Computed values

According to BLYP, RbFeO6I (P312) (at 10 GPa) has a magnetic moment per atom of 0.22 μ_B/atom.